Simulation summary

Formula & System & Theory & Remark & Minimum energy thermochemically required for the reaction at 0 K [eV] \\
\hline
gas-phase DEA reaction NClBr$_2$ + e⁻ → NClBr + Br⁻ & - & r2SCAN-D4//ωB97X-D3(BJ) & not checked against measurements & -2.37 \\
gas-phase dissociative ionization e⁻ + MoOCl(OEt) → MoOCl + OEt⁺ (rearranged) + 2 e⁻ & - & B2GP-PLYP-D3(BJ)//ωB97X-D3(BJ) & not checked against measurements & 10.53 \\
the gas-phase dissociative electron attachment e⁻ + HfCl3(NHMe) → HfCl2(NHMe)⁻ + Cl & - & B2GP-PLYP-D3(BJ)//ωB97X-D3(BJ) & not checked against measurements & 4.44 \\
gas-phase dissociative ionization e⁻ + Sr(C5Me5) → Sr⁺ + C5Me5 + 2 e⁻ & - & ωB97M-V//ωB97X-D3(BJ) & not checked against measurements & 8.22 \\
the gas-phase dissociative ionization e⁻ + NiBr(NH2) → Ni(NH2) + Br⁺ + 2 e⁻ & - & CCSD(T)//ωB97X-D3(BJ) & not checked against measurements; spin-contaminated & 15.29 \\
the gas-phase dissociative electron attachment e⁻ + SiH2ClI → SiH2I⁻ + Cl & - & CCSD(T)//ωB97X-D3(BJ) & not checked against measurements & 2.38 \\
the gas-phase dissociative ionization e⁻ + IrCp(C2Me2) → Ir(C2Me2)⁺ + Cp + 2 e⁻ & C2Me2: 2-butyne & PBE0-D3(BJ)//ωB97X-D3(BJ) & not checked against measurements; a ground state's spin is unsure & 11.74 \\
gas-phase DEA reaction LaI$_2$(OH) + e⁻ → LaI(OH) + I⁻ & - & B2GP-PLYP-D3(BJ)//ωB97X-D3(BJ) & not checked against measurements & 1.04 \\
dissociative ionization of gaseous SbCl$_3$(NH$_3$) into SbCl$_2$(NH$_3$) + Cl⁺ + 2 e⁻ by electron impact & - & PBE0-D3(BJ)//ωB97X-D3(BJ) & not checked against measurements & 16.42 \\
gas-phase dissociative ionization e⁻ + HfCl4(NMe3) → HfCl4 + NMe3⁺ + 2 e⁻ & - & r2SCAN-D4//ωB97X-D3(BJ) & not checked against measurements & 8.45 \\
gas-phase dissociative ionization e⁻ + RuCp(SiH3)(CO) → Ru(SiH3)(CO)⁺ (rearranged) + Cp + 2 e⁻ & - & PBE0-D3(BJ)//ωB97X-D3(BJ) & not checked against measurements & 11.33 \\
Cl⁻ formation from gaseous GeCl(OH)$_3$ by electron-induced ion-pair dissociation, leaving Ge(OH)$_3$⁺ & - & ωB97M-V//ωB97X-D3(BJ) & not checked against measurements & 8.20 \\
the gas-phase dissociative electron attachment e⁻ + CFBrI → CBrI⁻ + F & - & CCSD(T)//ωB97X-D3(BJ) & not checked against measurements & 2.09 \\
gas-phase ion-pair formation e⁻ + Sn(OMe)3 → Sn(OMe)2⁻ + OCH3⁺ (rearranged) + e⁻ & - & ωB97M-V//ωB97X-D3(BJ) & not checked against measurements & 7.64 \\
dissociative electron attachment to gas-phase NiHBr yielding NiH⁻ + Br & - & PBE0-D3(BJ)//ωB97X-D3(BJ) & not checked against measurements; a ground state's spin is unsure & 2.47 \\
the gas-phase ion-pair formation e⁻ + TiBr3 → TiBr2⁺ + Br⁻ + e⁻ & - & B2GP-PLYP-D3(BJ)//ωB97X-D3(BJ) & not checked against measurements & 8.54 \\